Simulation summary

With HSE, we obtain for MnAl6Si2 (space group P-62m) (remark: doubtful: it includes the strain energy of another functional's geometry) a ΔHf of 0.14 eV/atom. With GGA-PBEsol, we obtain for ZrNb5Ir2 (space group P-4m2) a ΔHf of -0.43 eV/atom. Calculations on YCuZn (space group P-62m) with PET-MAD-S 1.6 (machine-learned potential) yield a ΔHf of -0.38 eV/atom. With DFT-LDA, we obtain for Hf2TeS3Cl4 (space group Cm) (remark: doubtful: it includes the strain energy of another functional's geometry) a ΔHf of -1.51 eV/atom. Calculations on Sr6InAl (space group I4/mmm) with DFT-LDA (remark: doubtful: it includes the strain energy of another functional's geometry) yield a ΔHf of -0.14 eV/atom. With mBEEF, we obtain for Yb2GdIn3 (space group P-3m1) (remark: doubtful: it includes the strain energy of another functional's geometry) a ΔHf of -0.60 eV/atom. With MACE-MPA-0 (machine-learned potential), we obtain for LaYCu4Si4 (space group Cmmm) a ΔHf of -0.59 eV/atom. With GGA-PBEsol, we obtain for Mg2AsP7 (space group P1) a ΔHf of -0.30 eV/atom.